{"formula": "GaAl2BP4", "sg": "P3m1", "case": "+0.5% biaxial strain in the (0001) plane", "xc": "SevenNet-0+D3(BJ) (machine-learned potential)", "E_strained − E_unstrained [meV atom⁻¹]": 0.455, "average in-plane stress (tensile positive) [GPa]": 0.819}
{"formula": "SrCa2Ag2Zn intermetallic", "sg": "C2/m, No. 12", "xc": "DFT-PBEsol", "heat of formation [eV/atom]": -0.2}
{"formula": "Co4P4Se3S", "sg": "R3, No. 146", "xc": "PBEsol+U", "mean atomic volume [Å³/atom]": 14}
{"formula": "Na2ZnSnSe2S2", "sg": "C2", "xc": "DFT (r2SCAN)", "calculated density [g/cc]": 3.535, "average nearest-neighbor distance [Å]": 2.492, "lattice parameter along the a axis [Å]": 14.51, "length of lattice vector b [Å]": 5.653, "c [Å]": 5.568, "lattice parameter β (conventional cell) [°]": 111.6}
{"formula": "Ca4N2ClI", "sg": "P-6m2, No. 187", "case": "at 2 GPa", "xc": "MACE-MPA-0+D3(BJ) (machine-learned potential)", "remark": "without LO-TO splitting", "highest-frequency Γ mode without LO–TO splitting [cm⁻¹]": 442}
{"formula": "HfZrIn intermetallic", "sg": "P6_3/mmc, No. 194", "xc": "PET-OMAD-S (machine-learned potential)", "heat of formation [eV/atom]": -0.2}
{"formula": "Sc2Co3Ga intermetallic", "sg": "R-3m, No. 166", "case": "-0.5% uniaxial strain along [1-100]", "xc": "PET-OMat-S (machine-learned potential)", "lowest optical-branch frequency at the BZ center (negative for an imaginary mode) [cm⁻¹]": 100.7}
{"formula": "HfNiGe (hafnium nickel germanide)", "sg": "Pnma, No. 62", "case": "on the lattice of TiNiGe", "xc": "DFT-PBEsol", "computed band gap [eV]": 0.0}